Calculations on Mo2V2S3Se5 in P3m1, #156 with N12 yield a density of states within about 0.4 eV of the Fermi level of 0.418 states/eV per atom, a spin polarisation near the Fermi level of -8.55 % and a largest spin moment on one atom of 0.572 μB.
With MEAM (force field), we obtain for the (001) facet of VPd in P4/nmm, #129 (film thickness 17.8 Å) a surface energy of 2.5 J/m2.
With PET-OMAD-S (machine-learned potential), we obtain for the Sn_Al defect (site 3 of 4) in Ru5Rh2Al7 in P2/m, #10 (1-in-14 replacement) a substitution energy of 1.1 eV.
With WC, we obtain for the (10-10) facet of Zr2V3Pt in P63/mmc, #194 (film thickness 8.8 Å) a work function of 3.1 eV.
Calculations on Sn4AsSeS2 in P2/m, #10 with OFR2 yield a density of states within about 0.4 eV of the Fermi level of 0.372 states/eV per atom.
Calculations on the Si_N defect (next to 2 Ga and 2 In) in In2Ga2AlN5 in Cm, #8 (1-in-25 replacement) with HSE06 yield a lattice constant a of 11.07 Å, a lattice constant b of 3.289 Å, a lattice constant c of 8.191 Å, a mean distance from the doped site to its 4 nearest neighbours of 2.340 Å and a change in volume per atom of 2.668 %.
Calculations on a nanosheet of HfTaS2Se2 in Cm, #8 (number of layers: 1) with rev-vdW-DF2 (remark: doubtful) yield a work function of 5.5 eV.
Calculations on the (0001) facet of Sc4Co2Cu in R-3m, #166 (film thickness 7.0 Å) with HSE06 yield a computed band gap of 0.0 eV.
With mBEEF, we obtain for S substituting for B in CaPt3B in P4mm (1 in 8) (remark: doubtful: it includes the strain energy of another functional's geometry) a substitution energy of 0.1 eV.
With MACE-MPA-0 (machine-learned potential), we obtain for the neutral Ni_V defect in VNi3Se4 in P-43m, #215 (32-atom cell, chemical potentials of the pure elements) a defect formation energy of 1.6 eV.
Calculations on the (110) facet of SnHgS2 in P-1, #2 (film thickness 9.2 Å) with r²SCAN yield a computed band gap of 0.0 eV.
Calculations on the neutral V_S defect (site 3 of 7) in Mg2Zn5S7 in R3m, #160 (42-atom cell, chemical potentials of the pure elements) with PET-OMat-S (machine-learned potential) yield a defect formation energy of 3.7 eV.
With PBEsol, we obtain for Sn4S6SeTe in R3m, #160 an energy of formation of -0.4 eV/atom.
With PBEsol, we obtain for N substituting for S (site 1 of 3) in Cd5ZnS6 in P31m (1 in 18) (remark: doubtful) a net spin moment of the cell of 0.246 μB and a largest spin moment on one atom of 0.061 μB.
Calculations on the (10-11) facet of In6Al7 in R-3m, #166 (film thickness 4.8 Å) with PBEsol yield a mean distance to the nearest neighbour of 2.890 Å, a distance between the film's outermost nuclei of 4.318 Å and a shortest distance between two atoms of 2.731 Å.
With PBEsol, we obtain for CaMg2Cu2 in P-1 a bulk modulus of 47 GPa.